Calculated properties

DFT (LDA) predicts that Ca<sub>2</sub>La<sub>4</sub>Sn<sub>2</sub>CN (space group I4/mmm) (remark: doubtful: the cell and its end members may not have kept one structure) has a ΔH<sub>mix</sub> relative to CaLa<sub>2</sub>SnN (P4/mmm) and CaLa<sub>2</sub>SnC (P4/mmm) of -3.293 meV/atom.